Within DD-PBE0 on HSE06 geometries, a Cr-on-Zn substitution in wurtzite OZn (charge +1, spin 3/2, about Cs symmetry, nucleus: Zn with 4 O at 1.95 to 1.99 Å, 3.32 Å from the atom with the most spin, mean of 2 alike) is found to have an eQV_zz/h (⁶⁷Zn) of 8.77 MHz and a ∫(ρ↑ − ρ↓) dV over the atom's Voronoi cell of 0.007 electrons.